compound  symmetry  case  functional  remark  result
surface step AlF* + H* → Al* + HF* on the Al/Rh-terminated RhAl(110) surface  -  -  optB88-vdW//rev-vdW-DF2  the same calculation in rev-vdW-DF2 missed its lab check; no saddle was found on the path; the top lies below the separated reactants or products  energy of the proposed path's top above the separately adsorbed reactants 2.47 eV
w-InN  -  S_N defect  HSE06 + a hydrogenic model with r2SCAN's band mass  an unsure finite-size correction; this method missed its lab check  transition level above valence band (+1/0) 0.68 eV; transition level below conduction band (+1/0) 0.00 eV
reaction Mo(O)HCl(g) → Mo(O)H(g) + Cl(g)  -  -  r2SCAN-D4//ωB97X-D3(BJ)  not checked against measurements  bond dissociation energy at 0 K 4.71 eV
hydroxylated MgO(111), with 13.1 bridging OH per nm²  -  band of the O-H stretch of weakly hydrogen-bonded OH bonded to Hf and three Mg (2 modes per cell) at the reacting site after the step O-H* + HfCl4 → O-HfCl3* + HCl, in-plane cell area of 0.9 nm²  r2SCAN+rVV10  the product may have lower forms  mean length of the stretching bonds 0.969 Å; Cartesian force constant between the bond's two atoms (along the bond) 46.2 eV/Å²; hydrogen-bond length from H to O 2.39 Å
a-InGaZnO (In:Ga:Zn = 5:1:3)  -  Zn atom (bonded to 4 O at 1.93 to 2.11 Å), defect-free, melt-quenched sample 2  r2SCAN with semicore states  such values missed their lab check; a learned potential made the glass  quadrupole coupling C_Q of ⁶⁷Zn 31.1 MHz
adsorbed SiO on Si-terminated C54-TiSi2(111)  -  -  detailed balance with unit sticking on r2SCAN+rVV10//rev-vdW-DF2  the same calculation in rev-vdW-DF2 missed its lab check on binding energies  log10 of the desorption rate constant in s⁻¹ (200 °C) -9.9; log10 of the desorption rate constant in s⁻¹ (300 °C) -5.3; log10 of the desorption rate constant in s⁻¹ (400 °C) -2.0
InP  F-43m  (111) CTB, rotational twin, 2% biaxial compressive strain in-plane  HSE06 on r2SCAN geometries  -  step in an electron's potential energy across the fault (going towards the cation face) 0.010 eV
freestanding (0001)-oriented film of wurtzite GaN (P63mc, 2 cation layers thick)  -  2×2 periodicity, ion pairs adsorbed at 3 per 35 Å², OH⁻ on the positive side and H⁺ on the negative side  r2SCAN on r2SCAN+rVV10 geometries  not checked against measurements  surface energy (mean of both faces, relative to the crystal and free H2O at 0 K) 0.17 J/m²; energy relative to the bulk wurtzite (P63mc) phase and free H2O at 0 K 95.6 meV per cation